Simulation summary

Q: What does hybrid DFT (HSE06) give for a neutral H vacancy (site 1 of 2) in α-CaB2H8 [Fddd] (44-atom cell, from the pure elements)?
A: The formation energy is 1.87 eV.

Task: estimate the r2SCAN+rVV10 result for a neutral vacancy on the lanthanum sublattice in lanthanum lead iodide La2PbI2 [R-3m] (35-atom simulation cell, with respect to the elemental phases) (remark: doubtful: it includes the strain energy of another functional's geometry).
Answer: formation energy 4.46 eV

Q: What does DFT (LDA) give for neutral antisite selenium on the tellurium sublattice (site 6 of 6) in Sn3Ge4SeTe6 [Cm] (42-atom simulation cell, with respect to the elemental phases)?
A: The formation energy is -0.18 eV.

Task: estimate the DFT (r2SCAN) result for neutral antisite selenium on the tellurium sublattice (site 7 of 7) in WV3SeTe7 [R3m] (36-atom simulation cell, with respect to the elemental phases) (remark: doubtful: it includes the strain energy of another functional's geometry).
Answer: formation energy -0.69 eV

Q: What does DFT (PBEsol) give for a neutral native phosphorus interstitial in ordered In0.375Al0.625P0.125As0.875 [Pm] (32-atom simulation cell, with respect to the elemental phases)?
A: The formation energy is 2.70 eV.

Q: What does hybrid DFT (HSE06) give for a neutral vacancy on the nitrogen sublattice (site 2 of 6) in scandium indium aluminum nitride Sc3In2AlN6 [Pm] (48-atom simulation cell, with respect to the elemental phases) (remark: doubtful: it includes the strain energy of another functional's geometry)?
A: The formation energy is 3.21 eV.

Q: What does PET-MAD-S 1.6 (machine-learned potential) give for a neutral interstitial fluorine atom in FrAsH [C2/m] (36-atom simulation cell, with respect to the elemental phases) (remark: doubtful: it relaxed to a cell whose proportions differ from the given one's by over 8%)?
A: The formation energy is -4.53 eV.

Task: estimate the DFT (PBEsol) result for a neutral vacancy on the chromium sublattice in lanthanum cobalt chromium oxide La2CoCrO6 [R-3] (40-atom simulation cell, with respect to the elemental phases).
Answer: formation energy 4.12 eV

Q: What does hybrid DFT (HSE06) give for a neutral Cl vacancy (site 1 of 2) in BaZnCl4 [Pbcn] (24-atom cell, from the pure elements) (remark: doubtful: it includes the strain energy of another functional's geometry)?
A: The formation energy is 3.84 eV.

Task: estimate the mBEEF result for a neutral vacancy on the strontium sublattice in SrAsH [P21/m] (48-atom simulation cell, with respect to the elemental phases) (remark: doubtful: it includes the strain energy of another functional's geometry).
Answer: formation energy 5.06 eV

Task: estimate the DFT (PBEsol) result for neutral antisite magnesium on the gold sublattice in MgAuCu2 intermetallic [P4/mmm] (32-atom simulation cell, with respect to the elemental phases).
Answer: formation energy 0.88 eV

Q: What does DFT (PBEsol) give for a neutral native silver interstitial in Sr2Pd3AgBi4 intermetallic [P-4m2] (30-atom simulation cell, with respect to the elemental phases)?
A: The formation energy is 0.78 eV.

Task: estimate the DFT (LDA) result for neutral antisite selenium on the tungsten sublattice in WVS3Se [Imm2] (24-atom simulation cell, with respect to the elemental phases) (remark: doubtful: it includes the strain energy of another functional's geometry).
Answer: formation energy 6.18 eV

Task: estimate the LAK result for a neutral K interstitial in RbKAuP [Amm2] (32-atom cell, from the pure elements) (remark: doubtful: it includes the strain energy of another functional's geometry).
Answer: formation energy 2.33 eV

Task: estimate the hybrid DFT (HSE06) result for a neutral vacancy on the selenium sublattice (next to 3 Ba and 3 Ca) in ordered Ba0.25Ca0.75Se [P63/mmc] (48-atom simulation cell, with respect to the elemental phases) (remark: doubtful: it includes the strain energy of another functional's geometry).
Answer: formation energy 4.87 eV

Task: estimate the hybrid DFT (HSE06) result for a neutral native oxygen interstitial in Na2ZnGeO4 [Pc] (32-atom simulation cell, with respect to the elemental phases) (remark: doubtful: it includes the strain energy of another functional's geometry).
Answer: formation energy 1.69 eV

Q: What does r2SCAN+D3(BJ)-ATM give for a neutral vacancy on the aluminum sublattice in titanium aluminum chloride TiAl2Cl8 [C2/c] (44-atom simulation cell, with respect to the elemental phases) (remark: doubtful: it includes the strain energy of another functional's geometry)?
A: The formation energy is 1.55 eV.

Task: estimate the DFT (r2SCAN) result for a neutral vacancy on the tellurium sublattice (site 3 of 4) in ordered Cd0.6Zn0.4Se0.2Te0.8 [R3m] (40-atom simulation cell, with respect to the elemental phases).
Answer: formation energy 3.13 eV

Task: estimate the MACE-MPA-0 (machine-learned potential) result for a neutral interstitial copper atom in Ge3Sb2SeTe5 [Cm] (33-atom simulation cell, with respect to the elemental phases) (remark: doubtful: it includes the strain energy of another functional's geometry).
Answer: formation energy 0.99 eV

Task: estimate the DFT (PBEsol) result for a neutral interstitial oxygen atom in VCr3 intermetallic [P4/mmm] (vanadium-rich, 32 atoms/cell).
Answer: formation energy -1.11 eV

Task: estimate the DFT (PBEsol) result for neutral antisite nickel on the aluminum sublattice (next to 2 Al, 8 Cu and 2 Ti) in TiNiCu4Al2 intermetallic [Pmmm] (32-atom simulation cell, with respect to the elemental phases).
Answer: formation energy -0.06 eV

Task: estimate the MS-B86bl result for a neutral native lithium interstitial in Li2SrAsH [Cmcm] (40-atom simulation cell, with respect to the elemental phases) (remark: doubtful: it includes the strain energy of another functional's geometry).
Answer: formation energy 2.05 eV

Task: estimate the AM05 result for a neutral Sn-on-Ge antisite (4-fold site) in La2Zn4SnGe3 [P-4m2] (30-atom cell, from the pure elements) (remark: doubtful: it includes the strain energy of another functional's geometry).
Answer: formation energy 0.14 eV

Task: estimate the DFT (PBEsol) result for neutral antisite copper on the selenium sublattice (site 2 of 2) in YScCu2O2Se2 [P4mm] (32-atom simulation cell, with respect to the elemental phases).
Answer: formation energy 3.34 eV